Computed values

Crystal; Space group; Case; Functional; Result
Tl2O; -; 2D sheet; r²SCAN; "a 3.523 Å; distance between the outermost atomic planes 3.034 Å"
TiCr3Al2C2; P3m1, No. 156; -; PBEsol; "a 2.865 Å; cell parameter along the c axis 12.82 Å"
Cu2ZnSnSe4; I-42m, No. 121; Hg-for-Cu substitution, substituted fraction x = 1/8; PBEsol; "a 5.740 Å; cell parameter along the c axis 11.37 Å; average bond length at the dopant site (4 nearest neighbors) 2.638 Å; relative variation of the volume per atom 2.968 %"
TaNbCoAl; F-43m; Mn substituting for Nb, 1 in 8; PBEsol; "a 6.171 Å; average bond length at the dopant site (8 nearest neighbors) 2.554 Å; relative variation of the volume per atom -1.831 %"
GaS; -; Bi-for-S substitution in a sheet, substituted fraction x = 1/18; PBEsol; "a 3.599 Å; distance between the outermost atomic planes 5.418 Å; average bond length at the dopant site (3 nearest neighbors) 2.743 Å; per-atom area change ΔA/A0 0.625 %"
MoSi2C3; P3m1, No. 156; B-for-C substitution (site 1 of 6), substituted fraction x = 1/24; PBE; "a 3.110 Å; cell parameter along the c axis 16.26 Å; average bond length at the dopant site (4 nearest neighbors) 2.108 Å; relative variation of the volume per atom 0.474 %"
In8Se5S3; -; 2D sheet; PBE; "a 4.008 Å; lattice parameter b 13.87 Å; mean nearest-neighbor separation 2.604 Å; distance between the outermost atomic planes 5.481 Å; average distance d_avg from In to the 4 nearest atoms 2.674 Å"
K2GeAs2; Ibam; Se substituting for As, 25% Se; PBEsol; "a 7.000 Å; lattice parameter b 13.24 Å; cell parameter along the c axis 6.521 Å; average bond length at the dopant site (2 nearest neighbors) 2.628 Å; relative variation of the volume per atom 0.149 %"